Calculated properties

Calculations on HCl(a) → Cl(a) + H(a) on the Ir(111) surface predosed with oxygen to a coverage of 5.8 atoms/nm² (1.03 nm² cell) with harmonic transition-state theory on RPBE//rev-vdW-DF2 (remark: any barrier to entering the layer is left out) yield a log10 of the reaction probability per collision from the gas (300 °C, if the layer doesn't block it) of -4.7.